First-principles data

rocksalt scandium antimonide [Fm-3m] by PBE => DOS within ~0.2 eV of E_F 0.182 states/eV per atom, Fermi-surface average of v_F 6.532 10⁵ m/s, G_VRH 36.19 GPa, polycrystalline Young's modulus (Hill) 91.96 GPa, elastic constant C11 153.8 GPa, elastic constant C12 23.35 GPa